First-principles data

When vanadium (V, which isn't a vacancy) on Sc's site in cubic Sc2O3 (Ia-3) (on the 24d site with 6 O neighbours at a mean 2.12 Å) is calculated with DD-RSH-CAM (remark: this method missed its lab check on levels), the emission width at 300 K (electron capture at charge +1) is 0.84 eV.
We ran HSE06 on the Ru_Al defect in ordered In0.25Al0.75P (P-43m) (alloy with ordered site occupancies) and found that its emission width at 300 K (electron capture at charge +1) is 0.26 eV.
When the Ca_Al defect in ordered In0.5Al0.5P (P-4m2) is calculated with DD-RSH-CAM (remark: this method missed its lab check on levels), the emission width at 300 K (electron capture at charge 0) is 0.28 eV.
We ran HSE06 on Ag on Li's site in ferroelectric LiNbO3 (R3c) (remark: a less sure level; a charge may not be stable) and found that its emission width at 300 K (electron capture at charge +1) is 0.75 eV.